Formula; Case; Functional; Remark; Shortest bond length between an N atom of the adsorbate and an Ti atom of the surface [Å]; Largest change in d(Si–N) from the free to the adsorbed molecule [Å]; Largest change in d(C–N) from the free to the adsorbed molecule [Å]; Largest change in d(Si–H) from the free to the adsorbed molecule [Å]
SiH3(NMe2) adsorbed on TiN(111), with a full layer of O in the places of the next N; molecular adsorption, coverage 1.08 nm⁻²; r2SCAN+rVV10; "an idealized termination; a bond of the surface opens"; 2.12; 0.091; 0.040; -0.010